Calculations on ZrRhSi in #62 with r²SCAN yield a formation enthalpy of -1.16 eV atom⁻¹. Calculations on Pb5Ta4O15 in P-3c1 with r²SCAN yield an average surface energy γ$_{avg}$ of the Wulff particle of 0.53 J m-2, an area fraction of the dominant facet family in the Wulff shape of 52 %, a flatness of the equilibrium crystal habit of 2.39, an elongation of the equilibrium crystal habit of 1, an equilibrium morphology sphericity of 0.79 and an E$_{form}$ (5 nm NP) of -2.317 eV atom⁻¹. Calculations on Be$_3$WN$_4$ in #31 with r²SCAN yield a shear elastic modulus of 116 GPa and an E-modulus of 290 GPa. With HSE06+D3, we obtain for BaCu$_2$Te$_2$ in #62 a formation enthalpy of -0.96 eV atom⁻¹. Calculations on Nb$_2$O$_2$F$_3$ in #15 with r²SCAN+rVV10 yield a ρ of 5.12 g/cm³, an energy relative to the most stable decomposition products of -27 meV/atom and a cohesive energy of 6.18 eV atom⁻¹. Calculations on rhombohedral Cu$_{12}$K$_3$RbSe$_8$ in R$\bar{3}$m with HSE yield a calculated band gap E$_g$ of 2.03 eV. With r²SCAN+rVV10, we obtain for NaAlTe$_2$ in #122 a ρ of 3.84 g/cm³, an energy relative to the most stable decomposition products of 8 meV/atom and a cohesive energy of 3.27 eV atom⁻¹. With r²SCAN, we obtain for Cs$_5$AgP$_2$ in #194 a total magnetic moment per atom of 0.00 μ_B/atom.